Formula, Space group, Case, measured, Method, Remark, Result
ceria (CeO₂), Fm3̄m, +1.6% uniaxial deformation along [110], "unstrained CeO2 (Fm-3m): thermal conductivity = 11.5 W/(m K) (ceramic, 310.9 K, bulk density 6.20 g/cm3)", PET-OMat-S (machine-learned potential), -, "lattice thermal conductivity at 300 K, averaged over x, y and z 10.84 W/(m·K); mean κ_lat of the monoisotopic crystal at T = 300 K 10.85 W/(m·K)"
ordered Rb₂S₀.₅Se₀.₅, P4/mmm, using the K₄SSe cell parameters, -, LAK, -, theoretical bandgap 2.48 eV
ordered Ba₀.₅Ca₀.₅AuAg, P3̄m1, -, -, r²SCAN+SOC, -, volume per atom 25.6 Å^3/atom
Cs₂AlH₅ (cesium aluminum hydride), P4/mmm, -, -, LDA, -, ΔHf -0.48 eV per atom
Zn4OTe3, P-43m, +3% biaxial strain in the (001) plane, -, AM05, -, elastic strain energy 7.767 meV/atom; mean biaxial stress (tension positive) 1.842 GPa
NaAlSe₂ (sodium aluminum selenide), C2/c, ε_biax = -1.6% in the (001) plane, -, LDA, doubtful: it relaxed to a cell whose proportions differ from the given one's by over 8%, volume per atom 22.5 Å^3/atom
Ti₂Nb₂C₃N, Cmmm, -, -, PBEsol, -, θD from the mean sound velocity 839.8 K
CuSnS3, R-3, -0.75% uniaxial strain along [0001], -, rSCAN, -, "near-Fermi-level density of states (DOS, window half-width ≈ 0.2 eV) 0.670 states/eV per atom"
Ga₂Al₂BAs₅, R3m, ε_biax = +1.5% in the (101̄0) plane, -, r2SCAN, without LO-TO splitting, highest-frequency Γ mode without LO–TO splitting 623 1/cm
LiLa2AuO2Te2, P-4m2, -0.75% biaxial strain in the (001) plane, -, MACE-MPA-0 (machine-learned potential), -, elastic strain energy 0.816 meV/atom; mean biaxial stress (tension positive) -0.806 GPa
Ti₄NO, P2/m, -, -, HSE06, without LO-TO splitting, highest-frequency Γ mode without LO–TO splitting 586 1/cm
AgTlTe (silver thallium telluride), P4/nmm, -, -, WC, -, electron effective mass 0.15 m0
SnGeO2, P4mm, "-4.5% biaxial strain in the (001) plane, other dimensions held", -, LDA, -, lowest zone-centre optic mode frequency (negative when imaginary) 137.1 1/cm
NbV₃C₄ (niobium vanadium carbide), Pm3̄m, -, -, GFN1-xTB (tight binding), -, bulk modulus B0 235 GPa
Pb₂F₂ClBr, P4mm, -, -, PBEsol, without LO-TO splitting, highest-frequency Γ mode without LO–TO splitting 276 1/cm
Hf2CoCu, Fm-3m, -, -, r²SCAN+rVV10, -, volume per atom 15.8 Å^3/atom
RbNaCdSnCl₆, R3, -, -, vdW-DF3-opt2, -, volume per atom 28.3 Å^3/atom
Al6P5As, C222, -, -, r2SCAN, -, longest P bond length in the first coordination shell 2.378 Å
CaZn3SSe3, P3m1, -, -, optB88-vdW, -, electron effective mass 0.14 m0
α-GeTe, -, "+0.75% shear, axes [0001] and [11̄00]", -, PET-OMAD-S (machine-learned potential), -, elastic strain energy 0.237 meV/atom; shear stress σs 0.344 GPa
Cu₂ZnGeSe₃Te, Cm, -, -, r2SCAN, -, "near-Fermi-level density of states (DOS, window half-width ≈ 0.2 eV) 0.029 states/eV per atom"
Sc₂NO, R3̄m, -, -, r2SCAN, -, electron-phonon resistivity at 300 K 11.2 micro-ohm cm
ordered Hf₂In₀.₅Ga₀.₅, C2/m, -, -, LDA, -, "near-Fermi-level density of states (DOS, window half-width ≈ 0.2 eV) 0.622 states/eV per atom"
Al3InP2AsSb, P1, -, -, GW (G0W0@HSE06), -, theoretical bandgap 2.00 eV
Pt₃Ni₃Ge₂Si, P6̄2m, -, -, PBEsol, -, ΔHf -0.51 eV per atom
CsK₂InCl₄ (cesium potassium indium chloride), P2/m, -, -, PBEsol, -, θD from the mean sound velocity 171.7 K
SrAg₂Te₂ (strontium silver telluride), P3̄m1, -, -, PET-OMAD-S (machine-learned potential), -, lowest zone-centre optic mode frequency (negative when imaginary) 36.26 1/cm
V2Ru3, I4/mmm, -, -, PET-OMat-S (machine-learned potential), -, volume per atom 13.9 Å^3/atom
CsO₂Cl, Cmcm, -, -, PBEsol, -, theoretical bandgap 2.26 eV
Mg₂OS, Cm, -, -, SevenNet-l3i5 (machine-learned potential), -, volume per atom 16.6 Å^3/atom
HfSnSe₄ (hafnium tin selenide), P2/m, -, -, r²SCAN+rVV10, doubtful: it includes the strain energy of another functional's geometry, "energy of mixing ΔE_mix (reference states: SnSe₂ and HfSe₂, both in space group P3̄m1) 55.81 meV/atom"
RhCu₅ intermetallic, R32, -, -, TM, -, "near-Fermi-level density of states (DOS, window half-width ≈ 0.2 eV) 0.463 states/eV per atom"